SevenNet-0 (machine-learned potential) predicts that manganese mercury chloride (MnHgCl2) in C2/m ((010) in-plane biaxial strain of +1.6%) (remark: doubtful: it relaxed to a cell whose proportions differ from the given one's by over 8%) has a highest Γ-point phonon frequency of the simulation cell of 234.4 cm^-1, a strain energy Es of 0.906 meV atom⁻¹ and a mean in-plane stress σ∥ (positive = tensile) of 0.275 GPa.

PBEsol predicts that copper aluminum ditelluride in P-4m2 has a formation energy from the elements of -0.3 eV per atom.

PET-OMat-S (machine-learned potential) predicts that SiGe4C in P3m1 (at 6 GPa) has an average volume per atom of 18 Å³/atom.

PBEsol gives TiTa4 intermetallic in R-3m a N(E) within ~0.2 eV of EF of 1.507 states/eV per atom, a G_Hill of 54.64 GPa, a Hill-averaged Young's modulus of 149.4 GPa, a C11 of 267.2 GPa, a C12 of 146.5 GPa and a C13 of 147.5 GPa.

PET-OMat-S (machine-learned potential) predicts that indium gallium antimonide (In4GaSb5) in Imm2 has a formation energy from the elements of -0.1 eV per atom.

r2SCAN+D3(BJ) predicts that nickel(II) telluride in R-3m (under uniaxial strain of -2% in the [1-100] direction) (remark: without LO-TO splitting) has a top zone-centre optical mode of 248 cm^-1.

r2SCAN+D3(BJ) gives BaAg2GeSSe3 in P1 a reciprocal of the direction-averaged inverse hole effective mass of 0.428 mₑ.

Stillinger-Weber (force field) predicts that wurtzite ZnTe in P63mc (+3.38% shear strain between [0001] and [1-100]) has a strain energy Es of 1.887 meV atom⁻¹ and a shearing stress (τ) of 0.637 GPa.

PET-OMat-S (machine-learned potential) predicts that Ca2MgSbAs in Cmc21 has a formation energy from the elements of -1.0 eV per atom.

PET-MAD-S 1.6 (machine-learned potential) gives Ti2BC in Amm2 a G_Hill of 188.9 GPa, a Hill-averaged Young's modulus of 436.4 GPa, a ν_VRH of 0.155, a longitudinal wave speed cL in a polycrystal of 9.600 km s⁻¹, an isotropic aggregate VS of 6.136 km s⁻¹ and a Debye temperature ΘD from the average sound velocity of 937.8 K.

PBEsol predicts that Al2BAs3 in Imm2 ((100) in-plane biaxial strain of -0.5%) has an average volume per atom of 19 Å³/atom.

r2SCAN predicts that copper cadmium indium sulfide (CuCd2InS4) in I-42m has an average volume per atom of 23 Å³/atom.

PET-OMAD-S (machine-learned potential) predicts that TaWN2 in Cmc21 has a G_Hill of 175.7 GPa, a Hill-averaged Young's modulus of 451.0 GPa, a ν_VRH of 0.283, a longitudinal wave speed cL in a polycrystal of 6.083 km s⁻¹, an isotropic aggregate VS of 3.344 km s⁻¹ and a Debye temperature ΘD from the average sound velocity of 508.8 K.

HSE06 predicts that Ta3Rh in Pm-3n has an average volume per atom of 17 Å³/atom.

HSE06 gives Al5Bi2AsSe3 in Pmm2 an average distance d_avg from Bi to the 4 nearest atoms of 2.691 Å.

PBEsol gives In2GaPSb2 in I-4m2 a bulk elastic modulus of 52 GPa.